Calculated properties

With GW (G0W0 from PBE), we obtain for YScIn2N4 (Cm) (shear strain of +4.5% between the [001] and [010] directions) a calculated minimum direct band gap of 1.710 eV.
With PET-OMat-S (machine-learned potential), we obtain for TaVN2 (P4/mmm) a heat of formation of -1.0 eV per atom.
Calculations on cubic BaTiO3 (Pm-3m) with GW (G0W0 from LDA) yield a calculated energy band gap of 3.0 eV. Experiment gives it a band gap of 3.41 eV (thermal gap from high-temperature equilibrium conductivity (above 600 C), conductivity minimum vs PO2).
With PET-OMat-S (machine-learned potential), we obtain for Ti2NbRu4Al (R-3m) (ε_biax = +1.6% in the (11-20) plane) an energy difference ΔE with respect to the unstrained lattice of 8.515 meV atom⁻¹ and a mean in-plane stress (negative in compression) of 5.564 GPa.
Calculations on CaCuP (P63/mmc) (+3% uniaxial strain along [0001]) with r2SCAN yield an average volume per atom of 19 Å³ per atom.
Calculations on cubic Li3Bi ((001) plane strained biaxially by +2.4%, remaining dimensions unchanged) with PBEsol (remark: doubtful) yield a hole effective mass m_h* harmonically averaged over directions of 0.219 m_e.
With PBEsol, we obtain for VNbO4 (Cmmm) (at 16 GPa) a maximum first-shell V–neighbour separation r_max of 1.923 Å and a relative change in volume ΔV/V_0 of -5.875 %.
Calculations on GaAlAs2 (R3m) with PBEsol (remark: doubtful) yield a static ε_r of 14.
With PET-OMAD-S (machine-learned potential), we obtain for ScGaO3 (R3c) a lowest ω_opt(Γ) (< 0 if imaginary) of 166.5 cm⁻¹.
With PBEsol, we obtain for W2NbMoGe2Si6 (Pm) ((001) plane strained biaxially by +2%, remaining dimensions unchanged) a mean distance to the closest neighbouring atom of 2.625 Å, a minimum first-shell coordination distance d_min of W of 2.606 Å and a maximum first-shell W–neighbour separation r_max of 2.734 Å.
With RPBE, we obtain for Co3Pd (C2/m) (NSP calculation) (remark: doubtful: it includes the strain energy of another functional's geometry) an energy relative to the ferromagnetically initialized state of 379.4 meV per Co atom.
Calculations on ScTaO4 (P-4m2) with AM05 (remark: doubtful) yield a m_e* of 0.63 m_e.
With WC, we obtain for HfZrO4 (P-4m2) (ε_biax = -1.5% in the (100) plane) a calculated energy band gap of 4.1 eV.
With PBE, we obtain for Ru4Ge3C (R3) (+0.5% uniaxial strain along [0001]) an average transverse strain of -0.111 %.
Calculations on W3TeO12 (Amm2) with PBE (remark: doubtful) yield a hole effective mass m_h* harmonically averaged over directions of 1.656 m_e.
With PBEsol, we obtain for chalcopyrite MgSiP2 (ε_[001] = -1.6%, uniaxial) a hole effective mass m_h* harmonically averaged over directions of 0.336 m_e, an energy difference ΔE with respect to the unstrained lattice of 0.494 meV atom⁻¹ and a uniaxial stress σ (positive in tension) of -0.454 GPa.